formula & space group & case & functional & remark & result \\
\hline
Mn$_{2}$Co$_{3}$Ge & P$\bar{3}$m1 & at p = 6 GPa & HSE06 & doubtful: the cell isn't fully relaxed & density of states N(E) averaged over approximately E$_{F}$ ± 0.2 eV 0.536 states/eV per atom; degree of spin polarisation around E$_{F}$ -54.33 %; max. atomic spin moment m$_{s}$ 3.647 Bohr magnetons \\
RuPt$_{2}$Ni$_{2}$Ga$_{5}$ & P4mm & - & HSE06 & - & density of states N(E) averaged over approximately E$_{F}$ ± 0.2 eV 0.250 states/eV per atom \\
Ta2N & P-31m & +1.2% uniaxial strain along [1-100] & HSE06 & - & density of states N(E) averaged over approximately E$_{F}$ ± 0.2 eV 0.264 states/eV per atom; E(ε) − E(0) 2.138 meV/atom; stress along the uniaxial loading direction (positive for tension) 4.706 GPa \\
PtSi$_{2}$ & Pnnm & - & r2SCAN & - & density of states N(E) averaged over approximately E$_{F}$ ± 0.2 eV 0.311 states/eV per atom; arithmetic mean of the Voigt and Reuss shear moduli 77.39 GPa; E$_{Hill}$ 200.2 GPa; Poisson's ratio (Voigt–Reuss–Hill average) 0.293; longitudinal sound velocity v$_{l}$ (polycrystalline) 5.513 km s⁻¹; polycrystalline transverse sound velocity 2.982 km s⁻¹ \\
quaternary Heusler MnFeCoGa & F-43m & +1.5% biaxial strain in the (001) plane & LDA & - & density of states N(E) averaged over approximately E$_{F}$ ± 0.2 eV 0.988 states/eV per atom; avg. Fermi velocity v$_{F}$ 1.120 10⁵ m/s; degree of spin polarisation around E$_{F}$ 87.23 %; max. atomic spin moment m$_{s}$ 2.500 Bohr magnetons \\
CoCu$_{2}$Al$_{4}$ & C2/m & +3% equibiaxial strain in (001) & r2SCAN & - & density of states N(E) averaged over approximately E$_{F}$ ± 0.2 eV 0.475 states/eV per atom; E(ε) − E(0) 9.789 meV/atom; mean in-plane stress σ$_{∥}$ (positive = tensile) 2.250 GPa \\
tetragonal Heusler MnRh$_{2}$Sb & - & - & OFR2 & - & density of states N(E) averaged over approximately E$_{F}$ ± 0.2 eV 0.344 states/eV per atom; avg. Fermi velocity v$_{F}$ 5.654 10⁵ m/s; degree of spin polarisation around E$_{F}$ 9.02 %; max. atomic spin moment m$_{s}$ 3.731 Bohr magnetons \\
Cd$_{8}$GaSi & P1 & - & WC & doubtful & density of states N(E) averaged over approximately E$_{F}$ ± 0.2 eV 0.294 states/eV per atom \\
Mg2CoZn3 & R-3m & +3.6% shear strain between [11-20] and [1-100] & r2SCAN & - & density of states N(E) averaged over approximately E$_{F}$ ± 0.2 eV 0.484 states/eV per atom; E(ε) − E(0) 3.502 meV/atom; shearing stress 2.065 GPa \\
SnV$_{2}$S$_{5}$Te & P3m1 & - & r2SCAN+D3(BJ) & - & density of states N(E) averaged over approximately E$_{F}$ ± 0.2 eV 0.124 states/eV per atom; degree of spin polarisation around E$_{F}$ 84.69 %; max. atomic spin moment m$_{s}$ 1.261 Bohr magnetons \\
Dy$_{2}$CuO$_{4}$ & I4/mmm & - & N12 & - & density of states N(E) averaged over approximately E$_{F}$ ± 0.2 eV 0.574 states/eV per atom; degree of spin polarisation around E$_{F}$ -84.68 %; max. atomic spin moment m$_{s}$ 4.773 Bohr magnetons \\
Ca$_{3}$Ag$_{4}$In$_{2}$ & C2/m & - & PBEsol & - & density of states N(E) averaged over approximately E$_{F}$ ± 0.2 eV 0.569 states/eV per atom \\
SrAu$_{2}$B$_{2}$ & Fddd & - & HSE06 & - & density of states N(E) averaged over approximately E$_{F}$ ± 0.2 eV 0.297 states/eV per atom \\
RbLaAs & Imm2 & on the lattice of KLaAs & r2SCAN & - & density of states N(E) averaged over approximately E$_{F}$ ± 0.2 eV 0.555 states/eV per atom \\
NbIrCo & P6$_{3}$/mmc & - & r2SCAN & - & density of states N(E) averaged over approximately E$_{F}$ ± 0.2 eV 0.733 states/eV per atom; arithmetic mean of the Voigt and Reuss shear moduli 127.0 GPa; E$_{Hill}$ 331.6 GPa; second-order elastic constant C$_{11}$ 476.5 GPa; second-order elastic constant C$_{12}$ 233.5 GPa; second-order elastic constant C$_{13}$ 155.1 GPa \\
Co2C & Pnnm & -1.5% uniaxial strain along [100] & r2SCAN-L & doubtful: the average over energy may be far from the value at the Fermi level itself, and can even change the other way & density of states N(E) averaged over approximately E$_{F}$ ± 0.2 eV 0.909 states/eV per atom \\
MnFe$_{2}$Al$_{3}$ & Cmmm & - & PBEsol+SOC & - & density of states N(E) averaged over approximately E$_{F}$ ± 0.2 eV 0.885 states/eV per atom; max. atomic spin moment m$_{s}$ 2.289 Bohr magnetons; maximum magnitude of the site-projected orbital moment 0.033 Bohr magnetons \\
TiW$_{2}$NiSi$_{4}$ & Pm & +2.4% [010] uniaxial strain & PBEsol & - & density of states N(E) averaged over approximately E$_{F}$ ± 0.2 eV 0.695 states/eV per atom; E(ε) − E(0) 2.063 meV/atom; stress along the uniaxial loading direction (positive for tension) 2.533 GPa \\
AuCuIn$_{2}$ & P3m1 & - & r2SCAN+rVV10 & - & density of states N(E) averaged over approximately E$_{F}$ ± 0.2 eV 0.382 states/eV per atom \\
cubic LaTiO3 & Pm-3m & at 4 GPa & SCAN & - & density of states N(E) averaged over approximately E$_{F}$ ± 0.2 eV 0.398 states/eV per atom \\
HfTa4C3N & Cm & +1% uniaxial strain along [100] & r2SCAN & - & density of states N(E) averaged over approximately E$_{F}$ ± 0.2 eV 0.415 states/eV per atom; E(ε) − E(0) 1.381 meV/atom; stress along the uniaxial loading direction (positive for tension) 3.597 GPa \\
MgTiPd$_{4}$ & Cmmm & - & HSE12 & - & density of states N(E) averaged over approximately E$_{F}$ ± 0.2 eV 0.357 states/eV per atom \\
Nb$_{7}$Ti & I4/mmm & - & PBEsol & - & density of states N(E) averaged over approximately E$_{F}$ ± 0.2 eV 1.628 states/eV per atom; arithmetic mean of the Voigt and Reuss shear moduli 26.57 GPa; E$_{Hill}$ 75.82 GPa; second-order elastic constant C$_{11}$ 209.9 GPa; second-order elastic constant C$_{12}$ 173.4 GPa; second-order elastic constant C$_{13}$ 135.2 GPa \\
RuCu3Ga5 & I-4m2 & - & TPSS & - & density of states N(E) averaged over approximately E$_{F}$ ± 0.2 eV 0.443 states/eV per atom \\
Pd4Cd3Al & I4/mmm & - & HSE06 & - & density of states N(E) averaged over approximately E$_{F}$ ± 0.2 eV 0.335 states/eV per atom \\
Y$_{4}$Au$_{3}$Zn & P4/mmm & -3% equibiaxial strain in (001) & LDA (VWN) & - & density of states N(E) averaged over approximately E$_{F}$ ± 0.2 eV 0.698 states/eV per atom \\
TiW$_{2}$S$_{2}$Se$_{4}$ & P3m1 & - & MS2 & - & density of states N(E) averaged over approximately E$_{F}$ ± 0.2 eV 0.254 states/eV per atom \\
HfW$_{2}$TaC$_{4}$ & C2/m & constrained to the TiW$_{2}$TaC$_{4}$ lattice & r2SCAN & - & density of states N(E) averaged over approximately E$_{F}$ ± 0.2 eV 0.233 states/eV per atom \\
Al3SbAs2 & P-3m1 & - & r2SCAN & - & density of states N(E) averaged over approximately E$_{F}$ ± 0.2 eV 0.298 states/eV per atom; arithmetic mean of the Voigt and Reuss shear moduli 43.52 GPa; E$_{Hill}$ 110.4 GPa; second-order elastic constant C$_{11}$ 138.8 GPa; second-order elastic constant C$_{12}$ 55.76 GPa; second-order elastic constant C$_{13}$ 45.88 GPa \\
SnReS$_{4}$ & C2/m & at p = 2 GPa & optB86b-vdW & - & density of states N(E) averaged over approximately E$_{F}$ ± 0.2 eV 0.639 states/eV per atom; max. atomic spin moment m$_{s}$ 0.000 Bohr magnetons \\
1T-PtSe2 & P-3m1 & +1% uniaxial strain along [11-20] & HSE06+D3(BJ) & - & density of states N(E) averaged over approximately E$_{F}$ ± 0.2 eV 0.081 states/eV per atom \\
WIr & Cmmm & strained +4.5% in shear between [001] and [100] & HSE06 & - & density of states N(E) averaged over approximately E$_{F}$ ± 0.2 eV 0.529 states/eV per atom; avg. Fermi velocity v$_{F}$ 4.854 10⁵ m/s; E(ε) − E(0) 18.24 meV/atom; shearing stress 8.623 GPa \\